amorphous InGaZnO4 quenched at 3 K/ps, O atom (bonded to 1 In, 2 Ga and 1 Zn; 2.57 Å from the defect) at an O vacancy holding one H (charge +1; as H on metal; the missing O was bonded to 3 In and 1 Zn; nearest metals In at 2.1 Å, In at 2.1 Å, In at 2.5 Å, Zn at 2.7 Å and Ga at 3.1 Å) by r2SCAN (remark: not checked against measurements; a learned potential made the glass; without the cell's charged background, about 0.2 eV higher per unit of positive charge; with the core hole its sign may differ) → O 1s binding energy shift without final-state effects, relative to the O average in the defect-free film 0.41 eV, initial-state O 1s core-level shift (CLS) from the same atom's binding energy in the pristine structure 0.36 eV